Compound  System  Functional  Remark  Result
reaction Ni(Me-amd)2* + H* → Ni(Me-amd)* + HMe-amd* on Ni(111)  HMe-amd: N,N'-dimethylacetamidine, Me-amd: N,N'-dimethylacetamidinate  rev-vdW-DF2  the saddle is only one stage's, and another may be higher; DFT didn't follow the whole path  stretched Ni-N bond length in the TS geometry (bond breaking) 1.96 Å; length of the forming N-H bond in the transition state 1.43 Å; ν‡ (magnitude of the imaginary frequency, fixed slab) 1150 cm⁻¹; Q_ads^TS (Bader, net) -0.40 e; ZPE difference between transition state and initial state -0.09 eV
decomposition of adsorbed Ni(CH3N(CH2)CH2CH2N(CH3)CH3)Cl2 into adsorbed NiCl2 and adsorbed CH3N(CH2)CH2CH2N(CH3)CH3 on the Al-terminated (10-11) surface of Ni2Al3  -  rev-vdW-DF2  -  stretched Ni-N bond length in the TS geometry (bond breaking) 3.93 Å; ν‡ (magnitude of the imaginary frequency, fixed slab) 46 cm⁻¹; Q_ads^TS (Bader, net) -3.67 e; ZPE difference between transition state and initial state -0.04 eV
Ni(CH3CH(CH2)NCHCHNCH(CH3)CH3)* → Ni* + CH3CH(CH2)NCHCHNCH(CH3)CH3* on the Al-terminated NiAl(100) surface  -  rev-vdW-DF2  -  stretched Ni-N bond length in the TS geometry (bond breaking) 3.02 Å; ν‡ (magnitude of the imaginary frequency, fixed slab) 86 cm⁻¹; Q_ads^TS (Bader, net) -4.00 e; ZPE difference between transition state and initial state -0.05 eV